DFT-r2SCAN run on InAu2Sb3 in P3m1 finished: computed band gap E_g = 0.00 eV
mBJ run on Al2B2N3As in #25, under 4 GPa finished: computed band gap E_g = 1.38 eV
DFT-HSE06 run on zinc-blende CdSe in F-43m, at 2 GPa finished: computed band gap E_g = 1.32 eV; vs expt.: CdSe (zincblende, F-43m) at ambient pressure: band gap = 1.67 eV
PBE0 run on NbErO4 in #65 finished: computed band gap E_g = 4.59 eV
DFT-HSE06 run on Hg in P63/mmc finished: computed band gap E_g = 0.00 eV; vs expt.: Hg (solid, R-3m): band gap = 0 eV (a metal, no gap)
DFT-PBE run on w-BN in P63mc finished: computed band gap E_g = 5.19 eV; vs expt.: BN (hexagonal, P63/mmc): band gap = 6.4 eV (approximate)
DFT-PBEsol run on Al4GaInN6 in #156, under biaxial strain of -0.75% in the (0001) plane finished: computed band gap E_g = 1.36 eV
GW (G0W0 from PBEsol) run on Cd2SSe in #156, under 1.5 GPa finished: computed band gap E_g = 1.45 eV
DFT-PBEsol run on MnCo8Ni in P3m1 (remark: doubtful) finished: computed band gap E_g = 0.00 eV
HSE06@PBE run on MgCaNH in #119, cell parameters taken from CaMgNF finished: computed band gap E_g = 2.63 eV
HSE06@PBE run on Bi2LuO4Cl in #123, under biaxial strain of -1.5% in the (001) plane finished: computed band gap E_g = 2.71 eV
DFT-PBEsol run on Cs2SiF6 in #225, uniaxially strained by +2% along [111] finished: computed band gap E_g = 7.16 eV
AM05 run on hexagonal Mn5Si3 finished: computed band gap E_g = 0.00 eV; vs expt.: band gap = 0 eV (metallic, no gap)
HSEsol+SOC run on ScGaN2 in R-3m, on the lattice of ScInN2 finished: computed band gap E_g = 2.59 eV
DFT-PBEsol run on PdNiCoRuSi8 in #160 finished: computed band gap E_g = 0.00 eV
r2SCAN0 run on BiCuS2 in #122, cell parameters taken from CuInS2 finished: computed band gap E_g = 1.35 eV; vs expt.: unstrained BiCuS2 (Pnma): band gap = 1.65 eV (approximate value)